DFT results

According to PET-OMat-S (machine-learned potential), CoV11 [#71] (remark: without LO-TO splitting) has a highest-frequency Γ mode without LO–TO splitting of 284 1/cm.
According to HSE, Ga2CaSSe3 [#1] has a calculated density of 4.027 g cm⁻³, a mean NN distance of 2.403 Å, a unit-cell parameter a of 6.318 Å, a length of lattice vector b of 6.296 Å, a cell parameter along the c axis of 6.373 Å and an average Ca-site bond length (4 nearest neighbors) of 2.921 Å.
At the GGA-PBEsol level, magnesium scandium selenide [#111] shows an electron effective mass of 1.22 m_e.
At the HSE level, BiPb2SbTe5 [#1] (at the lattice parameters of Sn2BiSbTe5) shows a theoretical band gap of 0.52 eV.
At the HSE level, Cd3Au2Y3 [#189] (remark: doubtful: it includes the strain energy of another functional's geometry) shows a formation energy of -0.63 eV atom⁻¹.
According to HISS, Zr4N2SbS [#187] has a cell volume per atom of 15.9 Å³ per atom.
According to r²SCAN, Ge5MoRh4 [P4/mmm] has a formation energy of -0.19 eV atom⁻¹.
At the MS-PBEl level, ordered Ba0.5Sr0.5RuO3 [#44] shows a theoretical band gap of 0.00 eV.
According to PBEsol+DMFT, SnCo [#14] (at the lattice parameters of IrSn) has a largest long-lived d-shell local moment in the paramagnetic state of 0.235 Bohr magnetons, a largest instantaneous d-shell moment m_inst of 1.430 Bohr magnetons and a quasiparticle mass enhancement of 1.601.
According to PET-OMat-S (machine-learned potential), SnZnCuAgSe4 [#5] (C2 ordered phase) has a Voigt–Reuss–Hill shear modulus of 18.62 GPa, an isotropic Young's modulus in the Voigt–Reuss–Hill (VRH) scheme of 49.73 GPa, a max. Γ phonon freq. (computed cell) of 218.3 1/cm, a configurational energy (I-4 ordering taken as zero) of -2.618 meV atom⁻¹, a ν_H of 0.336 and a polycrystalline P-wave velocity of 3.710 km s⁻¹.
At the HSE level, MoPt2S6 [C2/m] shows a magnetic moment per atom of 0.22 μB/atom.
At the M06 level, Pb2CaO5 [#15] shows a theoretical band gap of 2.48 eV.
According to GGA-PBEsol, Al2Cu3Co3 [#38] has a N(E) within ~0.2 eV of E_F of 0.919 states/eV per atom, a spin polarization P close to the Fermi level of -49.73 % and a largest atomic spin magnetic moment of 0.870 Bohr magnetons.
At the TM level, Au2HgSiS3Se [Cm] (remark: doubtful) shows an electron effective mass of 0.40 m_e.
According to LAK, AlNi2CaSi [#119] has a N(E) within ~0.2 eV of E_F of 0.536 states/eV per atom.
According to r2SCAN+rVV10, Ga4Ni4Ru3FeMn4 [#215] (uniaxially strained by +0.75% along [111]) has a magnetic moment per atom of 1.03 μB/atom.
According to r²SCAN, GeZnSi2O6 [#156] has a reflectance R at λ = 589 nm of 21.20 %, a 589 nm refractive index of 2.671, an extinction coefficient at 589 nm of 0.290, a 193 nm refractive index of 2.221 and an extinction coefficient at 193 nm of 0.781.
At the N12 level, BaCF [#12] shows a formation energy of -1.93 eV atom⁻¹.
According to PET-OMat-S (machine-learned potential), WNi7 [Fm-3m] has an incompressibility of 218 GPa.
Experimentally, FeCo (Pm-3m) has a saturation moment per atom of 2.4 μB (nearly complete atomic order). According to PBEsol+SOC, B2 FeCo has a magnetic moment per atom of 2.21 μB/atom.
At the HSE06+D3(BJ) level, ordered Ta0.5Nb0.5S2 [#164] (+2% (0001) biaxial strain) shows a theoretical band gap of 0.00 eV.
At the HSE level, Cd2SnCaO4 [#39] (remark: doubtful: it includes the strain energy of another functional's geometry) shows a formation energy of -1.51 eV atom⁻¹.
According to HSE, Cu2ZnSnSTe3 [Cm] (remark: doubtful) has a theoretical minimum direct band gap of 0.632 eV.
At the vdW-DF-C09 level, Al2Cu2PtIr [#42] (remark: doubtful: it includes the strain energy of another functional's geometry) shows a formation energy of -0.09 eV atom⁻¹.